Calculated properties

Within PBEsol, a Cr dopant on a Si site in MgO$_{3}$Si post-perovskite in #63 (25% Cr) is found to have a net spin moment of the cell of 2 μB and a largest spin moment on one atom of 1.735 μB.
The (11$\bar{2}$0) surface plane of hexagonal Si$_{2}$Ta (5.6 Å film) was studied in PBEsol, where its work function equals 4.3 eV. When Si2Ta (P6222) is measured, the work function is 4.71 eV (298 K).
Neutral Te on the Sn site in CdSn$_{2}$Te$_{3}$ in #139 (30-atom cell) was studied in optPBE-vdW, where its density of states within about 0.4 eV of the Fermi level equals 0.249 states/eV per atom.
Within PET-OMAD-S (machine-learned potential), AgMg$_{5}$Sn$_{4}$ in #123 is found to have a bulk modulus of 50 GPa.
Within r2SCAN, F$_{2}$Fr$_{3}$H in #164 is found to have a mean electron effective mass of 0.39 m_e.
Within r2SCAN+rVV10+SOC, Cu$_{8}$In in #139 is found to have a density of states within about 0.4 eV of the Fermi level of 0.298 states/eV per atom.
Within PBEsol, Ba3WO6 in P21/c is found to have a bulk modulus of 105 GPa.
Within r2SCAN, a Ta dopant on a Ti site in GaMg$_{2}$Ti in #123 (1 in 8) is found to have a substitution energy of 0.8 eV.
BaSSe in #63 was studied in r2SCAN+D3(BJ), where its lattice constant a equals 4.366 Å, its lattice constant b equals 19.06 Å and its lattice constant c equals 4.361 Å.
Hg$_{8}$S$_{5}$Se$_{6}$TeZn$_{4}$ in #8 was studied in r2SCAN, where its formation energy equals -0.4 eV/atom.
Within r2SCAN, B substituting for Ge in Bi2Ge3O9 in P63/m (1 in 6) is found to have a net spin moment of the cell of 1 μB and a largest spin moment on one atom of 0.368 μB.
Within HSE06, the (001) surface of GaNbO4 in P2/c (12.4 Å film) is found to have an electron affinity of 3.6 eV.
Within r2SCAN+rVV10, Fe$_{2}$RhZr$_{3}$ in #123 (remark: doubtful: it includes the strain energy of another functional's geometry) is found to have a formation energy of -0.3 eV/atom.
Within LDA, AsIn$_{2}$PS$_{6}$ in #44 is found to have a mean electron effective mass of 0.59 m_e.
A Bi dopant on a Po site (6-fold site) in Po$_{3}$Ra in #127 (1 in 24) was studied in PBEsol (remark: doubtful), where its substitution energy equals 0.9 eV.
Within r2SCAN, the (11-20) surface plane of rubidium lithium aluminum fluoride (Rb<sub>2</sub>LiAlF<sub>6</sub>) in P-3m1, #164 (5.9 Å film) is found to have an ionization energy of 7.6 eV.